First-principles data

r2SCAN+rVV10 gives KPb4Se5 (C2/m, no. 12) a net moment of 0.00 μB/atom.
DFT (LDA) gives ScNi2Al (Fm-3m) (compare: mixture) a volume in LDA of 12.93 Å³ per atom and a formation energy in LDA of -0.670 eV per atom.